Computed values

[r2SCAN] La4Y8Ni8Cu4Si20SeS3 (space group Fmm2): calculated band gap = 0.0 eV
[HSE06] TlMg7RhSn15O40 (space group Pm): calculated band gap = 1.9 eV
[B3LYP] triclinic AuRh₁₅B₁₆O₄₈ (space group P-1, No. 2): calculated band gap = 2.0 eV
[r2SCAN] monoclinic Zr₁₀CsO₄N₈ (space group P2₁/m, No. 11): calculated band gap = 0.0 eV
[HSE06] cubic La₂O₃ (space group Ia-3, No. 206): calculated band gap = 4.9 eV [lab value: La2O3 (C-form, Ia-3): optical gap = 5.6 eV (film, onset of strong absorption, UV absorption edge)]
[r²SCAN+rVV10] cubic TaPdBaKO₆ (space group F-43m, No. 216): calculated band gap = 0.9 eV
[HSE06] Al15Ti8SbO40 (space group Pm): calculated band gap = 2.3 eV
[HSE06] BiP9 (space group P21/c): calculated band gap = 2.5 eV
[HSE06] CaAs2O6 (space group Pbcn): calculated band gap = 5.3 eV
[HSE06] Sr2LuNbO6 (space group P21/c): calculated band gap = 4.9 eV
[r²SCANh] rhombohedral In₂NaCsO₄ (space group R-3m, No. 166): calculated band gap = 3.6 eV
[HSE06] BeF2 (space group R-3m): calculated band gap = 10.2 eV
[HSE06] hexagonal GaWO₆H₃ (space group P6₃, No. 173): calculated band gap = 5.0 eV
[r2SCAN] rhombohedral Nb₄TaCu₁₅S₂₀ (space group R3m, No. 160): calculated band gap = 1.9 eV
[HSE06] monoclinic GeV₂O₇ (space group C2/m, No. 12): calculated band gap = 1.5 eV
[HSE06] trigonal BaK₂O₂ (space group P-3m1, No. 164): calculated band gap = 3.6 eV